At the r²SCAN level, monoclinic VIr2Te3Se3 [Cm] (remark: doubtful: a missing or small moment may come from starting with too little spin, or none) shows a mixing energy relative to VIr2Te6 and VIr2Se6 in the C2/m structure of 1.521 meV per atom.